| Formula | Space group | Theory | Spin moment per U atom [μ_B] |
|---|---|---|---|
| AuCu3-type UAl3 | - | vdW-DF2 | 2.25 |
| U3Si | I4/mcm | r2SCAN+D4 | 0.52 |